Crystal; Case; Functional; Remark; Electric quadrupole coupling constant C_Q of the O-17 nucleus [MHz]
amorphous InGaZnO4; "O atom (bonded to 2 In and 1 Ga; 3.83 Å from the defect) at an O vacancy (charge +2; the missing O was bonded to 2 In and 1 Ga; nearest metals In at 2.3 Å, In at 2.5 Å, Ga at 3.0 Å, In at 3.2 Å and Ga at 3.4 Å)"; HSE06 on r2SCAN geometries; "such values missed their lab check; a learned potential made the glass"; 5.36